formula	space group	method	electron mean free path at 300 K [nm]
NaCaMgZrCo3Si3	P4/nmm, tetragonal	phonons alone in PBEsol, at 300 K	7.0
Zr3Co4Si4	Immm, orthorhombic	phonons alone in PBEsol, at 300 K	4.4
Ti8C3N4	P4332, cubic	phonons alone in PBEsol, at 300 K	4.8